BaAuSi (P2₁3, #198), neutral barium vacancy (V_Ba) by r2SCAN -> energy of a vacancy of the least electronegative element 2.89 eV, change of the net moment by a vacancy 0.00 μB